Crystal	Space group	System	Functional	Result
ScCu4P2(11-20)	R-3m	slab thickness = 7.8 Å	DFT-r2SCAN	surface formation energy 1.19 J/m2
BaPdGa	-	(110) film, with a thickness of about 10 Å, orientation given in the ordered crystal's own axes	HISS	calculated VBM–CBM gap 0.00 eV